We ran r2SCAN+rVV10 on a shorted ferroelectric capacitor with P4mm PbTiO3(001) meeting the terminal Rh plane of RhAl(001) at both interfaces (16 cation planes thick, ending in TiO2 below and PbO above, CsCl-type RhAl strained to fit the film, abrupt single-domain model, polarized away from the top interface, planes counted from the interface that the polarization points away from) (remark: not checked against measurements; the electrode is strained by up to 7.8%) and found that its out-of-plane polar off-centering of cations relative to anions in cation plane 13 is 0.33 Å, its out-of-plane polar off-centering of cations relative to anions in cation plane 14 is 0.25 Å, its out-of-plane polar off-centering of cations relative to anions in cation plane 15 is 0.29 Å and its out-of-plane polar off-centering of cations relative to anions in cation plane 16 is 0.24 Å.